Calculated properties

Task: estimate the vdW-DF2 result for a Pb-for-Ti substitution in PdTiTe4 (P-3m1) (1 in 4).
Answer: density of states within about 0.4 eV of the Fermi energy 0.466 states/eV per atom